Simulation summary

| compound | symmetry | system | theory | remark | result |
|---|---|---|---|---|---|
| AlZrIn6 | P4/mmm | on the lattice of MgZrIn6 | LDA | - | electronic DOS in a window of about ±0.2 eV centered on the Fermi energy 0.351 states/eV per atom |
| Cr2IrRh | P4/mmm | - | r2SCAN | doubtful: the cell and its end members may not have kept one structure | E_mix (ref. CrRh and CrIr, both P4/mmm) -5.851 meV/atom |
| BeNaP | #129 | - | HSE06 | - | atomic volume 15.6 A^3/atom |
| CaBa2SbBr2Cl | #123 | - | HSE06 | - | C13 8.26 GPa; C33 75.57 GPa; C44 10.43 GPa; isotropic Poisson ratio (VRH) 0.250; polycrystalline longitudinal sound velocity 3.538 km s⁻¹; isotropic aggregate VS 2.043 km s⁻¹ |
| AlZn2LiO4 | #121 | - | EV93 | - | conduction-band effective mass 0.36 m₀ |
| Ni2PtSc | #123 | at 10 GPa | PBEsol+SOC | - | magnetic moment 0.08 Bohr magnetons per atom |
| AgC2N3 | Pnma | +2% biaxial strain in the (001) plane | B1WC | - | calculated direct gap Eg,dir 5.104 eV |
| AgCoEr | #74 | - | r2SCAN+SOC | - | maximum local spin moment 2.610 μB; largest orbital moment magnitude on any atom 1.043 μB |